compound & space group & functional & result \\
\hline
GaPOS3 & P1, No. 1 & DFT (r2SCAN) & rate of change of the band gap with pressure -43.6 meV/GPa; calculated ∂E_g/∂(ln V) 1.14 eV; calculated direct band gap deformation potential ∂E_g,dir/∂ln V 0.01 eV; incompressibility K 26.1 GPa \\
MnAlGeO5 & Pnnm, No. 58 & r²SCAN+U & rate of change of the band gap with pressure -29.0 meV/GPa; calculated ∂E_g/∂(ln V) 3.57 eV; calculated direct band gap deformation potential ∂E_g,dir/∂ln V 3.57 eV; d ln μ/d ln V of the magnetic moment μ 0.11; incompressibility K 123 GPa \\
Zr3Ru4Sn & R-3m, No. 166 & DFT (r2SCAN) & rate of change of the band gap with pressure -16.8 meV/GPa; calculated ∂E_g/∂(ln V) 3.35 eV; calculated direct band gap deformation potential ∂E_g,dir/∂ln V 3.35 eV; incompressibility K 199 GPa \\
Y4Ga2O9 & P2_1/c, No. 14 & DFT (r2SCAN) & rate of change of the band gap with pressure 28.1 meV/GPa; calculated ∂E_g/∂(ln V) -3.46 eV; calculated direct band gap deformation potential ∂E_g,dir/∂ln V -3.46 eV; incompressibility K 123 GPa \\
RbH2PO2 & Pnma, No. 62 & DFT (r2SCAN) & rate of change of the band gap with pressure 67.7 meV/GPa; calculated ∂E_g/∂(ln V) -0.95 eV; calculated direct band gap deformation potential ∂E_g,dir/∂ln V -1.31 eV; incompressibility K 14.1 GPa \\
CaLaGa3S7 & P2_1, No. 4 & DFT (r2SCAN) & rate of change of the band gap with pressure 0.9 meV/GPa; calculated ∂E_g/∂(ln V) -0.05 eV; calculated direct band gap deformation potential ∂E_g,dir/∂ln V -0.05 eV; incompressibility K 52.5 GPa \\
Hg3(SO4)2(OH)2·H2O & C2/c, No. 15 & r²SCAN+rVV10 & rate of change of the band gap with pressure 2.0 meV/GPa; calculated ∂E_g/∂(ln V) -0.09 eV; calculated direct band gap deformation potential ∂E_g,dir/∂ln V -0.40 eV; incompressibility K 48.0 GPa \\
LiAg(BF4)2 & P-3m1, No. 164 & DFT (r2SCAN) & rate of change of the band gap with pressure 27.0 meV/GPa; calculated ∂E_g/∂(ln V) -1.02 eV; calculated direct band gap deformation potential ∂E_g,dir/∂ln V -1.07 eV; incompressibility K 37.7 GPa \\